{"compound": "AlNaO6Sn2", "space_group": "R3, no. 146", "method": "LDA", "calculated VBM–CBM gap [eV]": 1.90}
{"compound": "(101)-oriented Mg2Pt3Ta surface", "space_group": "P4/mmm, no. 123", "system": "11.1 Å thin film", "method": "HSE06", "calculated VBM–CBM gap [eV]": 0.00}
{"compound": "Au2BiSr2", "system": "(110) thin film, thickness ≈ 14 Å, indices referred to the ordered cell, Ba substituted for the outermost Sr", "method": "HISS", "calculated VBM–CBM gap [eV]": 0.00}
{"compound": "Ca2HgO3", "space_group": "Immm, no. 71", "method": "r2SCAN50", "calculated VBM–CBM gap [eV]": 4.61}
{"compound": "(100)-oriented KLi2SbSe4 surface", "space_group": "I-42m, no. 121", "system": "7.0 Å thin film", "method": "HSE12", "calculated VBM–CBM gap [eV]": 3.08}
{"compound": "(110)-oriented Pb2S3SeSn2 surface", "space_group": "P4mm, no. 99", "system": "5.9 Å thin film", "method": "HSE06", "calculated VBM–CBM gap [eV]": 2.09}
{"compound": "(101)-oriented IrRhTi4 surface", "space_group": "P4/mmm, no. 123", "system": "11.6 Å thin film", "method": "HSE06", "calculated VBM–CBM gap [eV]": 0.00}
{"compound": "(010)-oriented AuPd5 surface", "space_group": "C2/m, no. 12", "system": "8.3 Å thin film", "method": "optB88-vdW", "calculated VBM–CBM gap [eV]": 0.00}